Simulation summary

Crystal  Case  Functional  Remark  Result
α-quartz SiO2(0001) with 9.7 geminal silanols per nm²  etch step (*O)SiF3 + HBr(g) → *OH + SiBrF3(g) (HBr breaking the last Si-O back bond; once the site has reacted with 1 HF), 1.44 nm² cell  HSE06-D3(BJ)//r2SCAN+rVV10  r2SCAN+rVV10 missed its lab check on barriers  activation barrier (from the adsorbed state) 1.58 eV; transition-state energy (relative to the separated reactants) 1.31 eV; reverse barrier (from the adsorbed products) 1.42 eV; overall barrier (largest rise from any state to a later one, desorption included) 1.58 eV
clean anatase TiO2(001)  etch step *TiF + HF(g) → *TiF-F + H (on 1 OH) (HF splitting its H-F bond; once the site has reacted with 1 HF), surface area of 1.28 nm² per cell  rev-vdW-DF2//r2SCAN+rVV10  not checked against measurements; a barrierless path may exist; a lower path may exist  activation barrier (from the adsorbed state) 0.87 eV; transition-state energy (relative to the separated reactants) 0.27 eV; reverse barrier 1.06 eV